DFT results

MgRh3B [P6_3/mmc] by PET-OMAD-S (machine-learned potential) -> compression modulus 181 GPa
CsCoO2 [P4/nmm] by PBEsol (remark: not the ground state; doubtful: it relaxed to a cell whose proportions differ from the given one's by over 8%) -> polycrystalline shear modulus in the Voigt-Reuss-Hill approximation 16.11 GPa, aggregate Young's modulus Y (VRH) 42.39 GPa, C11 79.93 GPa, C12 70.65 GPa, C13 24.69 GPa, C33 29.56 GPa
TiPt6Pd [P4/mmm], pressurized to 10 GPa by PET-OMAD-S (machine-learned potential) (remark: without LO-TO splitting) -> maximum zone-center phonon frequency (no LO-TO splitting) 226 1/cm
ordered Cs0.25Rb0.25Li0.5I [Imm2], +2% (100) biaxial strain by PBEsol -> average ε_∞ 3.160, orientationally averaged refractive index in the long-wavelength limit 1.778
Li2SiSeS2 [Cc] by r2SCAN+D3(BJ) -> heat of formation -1.19 eV per atom
AgCuHgSnTe4 [I-4], pressurized to 6 GPa by HSE12s -> calculated electronic band gap 0.53 eV
RbNa2CuO2 [I4/mmm] by AM05 -> electron effective mass m* 0.65 mₑ
Ba2NiGe [R3m] by PBEsol -> heat of formation -0.40 eV per atom
ordered Mg0.75Cd0.25O [Pmm2] by r2SCAN -> directionally averaged hole effective mass (harmonic mean) 0.997 mₑ
InGa4As2N2Sb [Cm] by SCAN+rVV10 -> calculated electronic band gap 0.00 eV
RhNiZn2 [P4/mmm] by PBEsol -> lowest optical phonon frequency at Γ (imaginary shown as negative) 83.77 1/cm
ZrNbZn [I4mm] by HSE06 -> calculated electronic band gap 0.00 eV